* hexagonal magnesium selenide (MgSe) in No. 194: the study of doping limits (r2SCAN, against HSE06's band edges) E_F − E_V at the p-type doping limit -0.11 eV, n-type Fermi-level pinning position below the conduction band edge -0.01 eV, larger of the doping-limit offsets E_C − E_lim(n) and E_lim(p) − E_V -0.01 eV